First-principles data

bare Nb(110) following fluorine adsorption, 1.1 × 10¹⁴ cm⁻² F added, 0.92 nm² supercell
functional: rev-vdW-DF2//r2SCAN+rVV10
remark: r2SCAN+rVV10 missed its lab check on level shifts
E_vac − E_F: 4.67 eV
work function shift with respect to the unmodified surface: -0.05 eV

an adlayer of NO on Ir(100), 1.19 nm² cell
functional: rev-vdW-DF2
electron work function at a surface coverage of 6.7 nm⁻²: 6.31 eV
adsorbate Bader charge, averaged over the adlayer, at 6.7 adsorbates/nm²: -0.38 e
electron work function at a surface coverage of 8.4 nm⁻²: 6.02 eV
adsorbate Bader charge, averaged over the adlayer, at 8.4 adsorbates/nm²: -0.35 e
electron work function at a surface coverage of 10.1 nm⁻²: 6.00 eV
adsorbate Bader charge, averaged over the adlayer, at 10.1 adsorbates/nm²: -0.35 e

zirconium(III) nitride (ZrN) in Fm-3m, freestanding 1.13 nm (110) film, 7-atomic-layer-thick film
functional: PBEsol on rescaled r2SCAN geometries
remark: this method missed its lab check on elements' work functions
electron work function: 3.27 eV